Computed values

Formula	Symmetry	Method	Remark	Result
Li2CuSb	F-43m	r2SCAN+rVV10	-	shear modulus G 41 GPa; Young modulus 100 GPa
BeGeP2	I-42d, #122	HSE06 hybrid DFT	-	volume 17 Å³ per atom
hexagonal antiperovskite Ba3SbN	P63/mmc, #194	rev-vdW-DF2	-	total magnetic moment per atom 0.0 μ_B/atom
Sc4AsTe3	Cmmm, #65	the bands' velocities (r2SCAN, with PBEsol's spin-orbit correction)	-	plasma energy ħω_p calculated with r2SCAN, including any SOC shift 2.94 eV
LiBiSi2O6	C2/c, #15	r2SCAN meta-GGA	-	lattice contribution to the thermal conductivity along a at 300 K (Boltzmann transport, r2SCAN functional) 2.02 W m-1 K-1; phonon thermal conductivity along b at 300 K from r²SCAN Boltzmann transport calculations 1.52 W m-1 K-1; lattice thermal conductivity along the c axis at 300 K (BTE, r2SCAN) 3.33 W m-1 K-1; phonon mean free path at 50% cumulative lattice thermal conductivity at 300 K (BTE, r2SCAN) 4.7 nm; isotopically pure average lattice thermal conductivity at 300 K (r2SCAN, BTE) 2.29 W m-1 K-1; four-phonon contribution to the total scattering rate of heat-carrying phonons at 300 K (BTE, r2SCAN) 20.8 %
SrSmCoO4	I4mm, #107	HSE06 hybrid DFT	4f moments left out	total magnetic moment per atom 0.0 μ_B/atom
Li6ZnGe2 (20-1) surface	C2/m, #12	r2SCAN meta-GGA	-	work function Φ 2.8 eV
Ti5Si4	P41212, #92	r2SCAN meta-GGA	-	avg. imaginary dielectric constant from band-to-band transitions (800–2500 nm) 32.6; average C_abs/V of a small sphere in water (λ = 700–1350 nm) 5.5 μm² per μm³; average C_abs/V of a small sphere in water (λ = 400–700 nm) 15.1 μm² per μm³
NiAs-type manganese bismuth	-	r2SCAN meta-GGA	-	bulk modulus B0 49 GPa
thortveitite-type calcium pyroarsenate	-	PBE0	-	clamped-ion dielectric permittivity ε(∞) 2.75; wavenumber of the lowest optical phonon at the Γ point -21 cm-1; highest zone-centre vibrational frequency including the LO shift 1011 cm-1
galena (lead sulfide)	Fm-3m, #225	AMSET without the carriers' screening of phonons (r2SCAN's bands fitted to HSE06's, with spin-orbit coupling)	-	polar optical phonon (POP) fraction of intrinsic electron scattering at 900 K 95 %; best-to-worst-axis S²σ ratio at 900 K from AMSET, at the electron concentration that maximizes the best-axis S²σ 1.0; (S²σ)_max along the best-performing axis (n-type, T = 900 K, AMSET) 12.1 μW/(cm K²); n-type electrical conductivity from AMSET at a carrier density of 10¹⁹ cm⁻³ and T = 900 K 91 S/cm; μe (n = 10¹⁹ cm⁻³, 900 K, AMSET) 51 cm2/V·s
fergusonite lanthanum niobate	-	r2SCAN meta-GGA	-	heat of formation -3.4 eV per atom
Cu2BeGeTe4 (110) surface	I-4, #82	r2SCAN+rVV10	-	specific surface energy 0.6 J/m²
Ho4As3S	I4/mmm, #139	r2SCAN meta-GGA	-	volume 23 Å³ per atom
Cu2MgGeTe4	I-42m, #121	AMSET without the carriers' screening of phonons (r2SCAN's bands fitted to HSE06's, with spin-orbit coupling)	-	n-type carrier mobility at 600 K computed with AMSET 152 cm2/V·s; AMSET-predicted Seebeck coefficient α at 600 K for 10¹⁹ cm⁻³ electron doping -308 uV/K; electron drift mobility along the second-best axis at T = 600 K from AMSET 165 cm2/V·s; intrinsic electron–polar-phonon scattering rate at 600 K 22.8 per ps; polar optical phonon (POP) fraction of intrinsic electron scattering at 600 K 78 %; best-to-worst-axis S²σ ratio at 600 K from AMSET, at the electron concentration that maximizes the best-axis S²σ 1.9
chalcopyrite cadmium tin arsenide	-	r2SCAN+rVV10	-	volume 28 Å³ per atom